First-principles data

| formula | case | method | remark | isotropic ¹⁷⁷Hf hyperfine coupling a [MHz] | axial ¹⁷⁷Hf hyperfine coupling b (A∥ = a + 2b) [MHz] |
|---|---|---|---|---|---|
| monoclinic hafnium dioxide | substitutional Pb impurity at the Hf site (Pb_Hf), charge +1, spin 1/2, about C1 symmetry, nucleus: Hf with 7 O at 2.04 to 2.22 Å, 2.17 Å from the atom with the most spin | DFT-HSE06 | the isotropic part lacks core polarization | -16.1 | -0.71 |